DFT results

With DFT (PBEsol), we obtain for Co2Fe5 (C2/m) a net magnetization of 2.27 μ_B/atom. Calculations on C6Si5Sn (Cm) (+1.5% uniaxial strain along [001], other dimensions held) with GFN1-xTB (tight binding) yield a m_e* of 0.73 mₑ.